## GaRh₈Y₃ in Cm, no. 8
HSEsol results
N(E) within ~0.4 eV of EF: 0.662 states/eV per atom

## AgPd₂Hf (110) in P4/mmm, no. 123, 9.6 Å thick layer
HSE12s results
E_vac − EF: 4.32 eV

## Fe3Al2B2 in Cmmm, (110) surface, 11.4 Å film
DFT-PBEsol results
E_vac − EF: 4.72 eV

## ordered ZrTa₀.₅Nb₀.₅Te₄ in P3̄m1, no. 164, antimony at the tellurium position (SbTe) (site 1 of 4), on 1 of 24 sublattice sites
HSEsol results
N(E) within ~0.4 eV of EF: 0.395 states/eV per atom

## CsO₄Br in I4₁/amd, no. 141, neutral bromine vacancy (VBr), periodic cell with 24 atoms
DFT-HSE06 results
average outward displacement of the defect's nearest neighbors: -0.472 Å
maximum host-atom displacement: 0.899 Å

## Cu₂Ti in P6/mmm, no. 191
DFT-r2SCAN results
cell parameter a: 4.218 Å
unit cell dimension c: 2.528 Å
crystal density: 7.458 g/cm^3
mean nearest-neighbour (NN) spacing: 2.466 Å
minimum atomic pair distance r_min: 2.435 Å

## Sn4SSe7 in Cm, sheet, 1 layer
r²SCAN-L results
calculated smallest direct gap: 1.144 eV

## Bi₂Ni (110) in Pa3̄, no. 205, 9.2 Å thick layer
DFT-HSE06 results
calculated band-gap energy: 0.00 eV